r2SCAN+D3(BJ) gives a neutral Cu interstitial defect (Cu_i) in ordered In0.4Ga0.6N (space group I-4m2) (pure-element reservoirs, 50-atom supercell) a formation energy of 3.89 eV. PET-MAD-S 1.6 (machine-learned potential) predicts that a neutral In-on-Ga antisite defect (In_Ga) (site 2 of 4) in In4Ga4SeTe7 (space group Pm) (pure-element reservoirs, 32-atom supercell) (remark: doubtful: it includes the strain energy of another functional's geometry) has a formation energy of -0.04 eV. r²SCAN predicts that a neutral P-on-Te antisite defect (P_Te) (site 2 of 2) in La8P3NTe4 (space group R-3m) (pure-element reservoirs, 32-atom supercell) has a formation energy of 0.39 eV. PBEsol predicts that a neutral Fe-on-Pt antisite defect (Fe_Pt) (site 1 of 4) in Zr2FePt9 (space group P4/mmm) (pure-element reservoirs, 24-atom supercell) (remark: not the ground state) has a formation energy of 0.20 eV. SCAN+rVV10 predicts that a neutral O interstitial in Mo3S3Se2Te (space group P1) (36-atom cell, from the pure elements) (remark: doubtful: it includes the strain energy of another functional's geometry) has a formation energy of 0.96 eV. PET-OMat-S+D3(BJ) (machine-learned potential) gives a neutral Ga-on-In antisite defect (Ga_In) in InGa2Al5N8 (space group P3m1) (pure-element reservoirs, 64-atom supercell) a formation energy of -1.84 eV. PBEsol gives a neutral Al-site vacancy (V_Al) in In3AlP2As2 (space group C2) (pure-element reservoirs, 32-atom supercell) a formation energy of 4.06 eV. PBEsol gives a neutral C interstitial in UB2 (space group P6/mmm) (36-atom cell, U-rich) a formation energy of 3.26 eV.